## rutile vanadium dioxide
HSEsol results
remark: doubtful: the result may have an error that comes from the set-up or the analysis; without LO-TO splitting
maximum zone-center phonon frequency (no LO-TO splitting): 837 1/cm
observed: VO2 (low-temperature phase, P21/c): highest zone-centre phonon = 710 cm⁻¹ (infrared-active, E perpendicular to a_m, infrared spectroscopy)

## NaSbW2O8 (I-4)
PBEsol results
remark: without LO-TO splitting
maximum zone-center phonon frequency (no LO-TO splitting): 886 1/cm

## MgScRh (I4mm)
optPBE-vdW results
remark: without LO-TO splitting
maximum zone-center phonon frequency (no LO-TO splitting): 303 1/cm

## AlVZn<sub>2</sub> (P4/mmm)
r2SCAN results
remark: without LO-TO splitting
maximum zone-center phonon frequency (no LO-TO splitting): 348 1/cm

## Au2AgZn (P4/mmm)
r2SCAN results
remark: without LO-TO splitting
maximum zone-center phonon frequency (no LO-TO splitting): 168 1/cm

## Ca2LaTaSe6 (R-3)
r2SCAN results
remark: without LO-TO splitting
maximum zone-center phonon frequency (no LO-TO splitting): 237 1/cm

## MoRu (P-6m2)
PBEsol results
remark: without LO-TO splitting
maximum zone-center phonon frequency (no LO-TO splitting): 160 1/cm

## BSc<sub>2</sub> (P-3m1), lattice fixed to that of Sc<sub>2</sub>C
LDA results
remark: without LO-TO splitting
maximum zone-center phonon frequency (no LO-TO splitting): 556 1/cm

## AgICl6 (Fm-3m)
PBEsol results
remark: without LO-TO splitting
maximum zone-center phonon frequency (no LO-TO splitting): 256 1/cm

## MgGa2Se2Te2 (C2), +2% biaxial strain in the (100) plane
r2SCAN+D3(BJ) results
remark: without LO-TO splitting
maximum zone-center phonon frequency (no LO-TO splitting): 268 1/cm

## GeLiNO (Pmmn)
r2SCAN results
remark: without LO-TO splitting
maximum zone-center phonon frequency (no LO-TO splitting): 768 1/cm

## Mg<sub>2</sub>Pb<sub>5</sub>S<sub>4</sub>Se<sub>3</sub> (R3m)
PET-OMat-S (machine-learned potential) results
remark: without LO-TO splitting
maximum zone-center phonon frequency (no LO-TO splitting): 265 1/cm

## CsKTiF6 (cesium potassium titanium fluoride) (P312), at the lattice parameters of CsKZrF6
PBEsol results
remark: without LO-TO splitting
maximum zone-center phonon frequency (no LO-TO splitting): 568 1/cm

## nickel disilicide (NiSi<sub>2</sub>) (Fm-3m), -1.5% (110) biaxial strain
PBEsol results
remark: without LO-TO splitting
maximum zone-center phonon frequency (no LO-TO splitting): 353 1/cm

## A15 PdTi<sub>3</sub>
EAM (force field) results
remark: without LO-TO splitting
maximum zone-center phonon frequency (no LO-TO splitting): 400 1/cm

## AuCuPt<sub>4</sub> (P4/mmm)
EAM (force field) results
remark: without LO-TO splitting
maximum zone-center phonon frequency (no LO-TO splitting): 217 1/cm